Q: What does WC give for CsSr2F5 in I4/mmm?
A: The formation energy is -3.67 eV/atom.

Q: What does DFT (r2SCAN) give for La2CaSnO6 in R-3?
A: The formation energy is -3.14 eV/atom.

Task: estimate the DFT (r2SCAN) result for BaBe2Sb2 in I4/mmm.
Answer: formation energy -0.44 eV/atom

Q: What does LAK give for Y6Al2N in Fm-3m?
A: The formation energy is -0.61 eV/atom.

Q: What does r2SCAN+D3(BJ) give for KGe2H3O5 in P1 (remark: doubtful: it includes the strain energy of another functional's geometry)?
A: The formation energy is -1.26 eV/atom.

Task: estimate the DFT-PBEsol result for Sc6TeS12 in R-3.
Answer: formation energy -1.45 eV/atom

Task: estimate the hybrid DFT (HSE06) result for Hf2TiAl in Fm-3m (remark: doubtful).
Answer: formation energy -0.22 eV/atom

Q: What does PET-MAD-S 1.6 (machine-learned potential) give for Na2ZrF6 in P-62m?
A: The formation energy is -3.65 eV/atom.

Q: What does DFT-PBEsol give for Sr3Sc2Cu2O5Se2 in I4/mmm?
A: The formation energy is -2.46 eV/atom.

Q: What does DFT-PBEsol give for HgZn3Se3Te in P3m1?
A: The formation energy is -0.45 eV/atom.

Q: What does DFT-PBEsol give for Ni5Al4Si in P4/mmm?
A: The formation energy is -0.64 eV/atom.

Q: What does r2SCAN+SOC give for WTe3Se8 in R-3m (remark: doubtful: it includes the strain energy of another functional's geometry)?
A: The formation energy is -0.04 eV/atom.

Task: estimate the DFT (LDA) result for Cu2AgAl3O6 in C2/m.
Answer: formation energy -2.32 eV/atom

Task: estimate the rVV10 result for Hg3Se2Te in P3m1 (remark: doubtful: it includes the strain energy of another functional's geometry).
Answer: formation energy -0.06 eV/atom

Q: What does DFT (LDA) give for Sc3Au2Zn3 in P-62m (remark: doubtful: it includes the strain energy of another functional's geometry)?
A: The formation energy is -0.52 eV/atom.

Q: What does DFT-PBEsol give for In3BN3P in P3m1?
A: The formation energy is -0.07 eV/atom.

Task: estimate the DFT (r2SCAN) result for Sn2GePb7 in R3m (remark: doubtful: it includes the strain energy of another functional's geometry).
Answer: formation energy 0.18 eV/atom

Q: What does DFT-PBEsol give for CaAgP in P63/mmc?
A: The formation energy is -0.78 eV/atom.

Task: estimate the hybrid DFT (HSE06) result for NbW2 in C2/m.
Answer: formation energy -0.06 eV/atom

Task: estimate the DFT-PBEsol result for Li2BaSe2 in P-3m1.
Answer: formation energy -1.55 eV/atom

Q: What does r2SCAN+SOC give for Sn2PbSi in I-42d?
A: The formation energy is 0.16 eV/atom.

Q: What does optB88-vdW give for HfCuSn in P63mc?
A: The formation energy is -0.20 eV/atom.

Q: What does PET-OMat-S (machine-learned potential) give for La4SnSeS2 in I-4m2?
A: The formation energy is -1.74 eV/atom.

Q: What does PET-OMat-S (machine-learned potential) give for MoRu2RhAl2 in P4mm?
A: The formation energy is -0.52 eV/atom.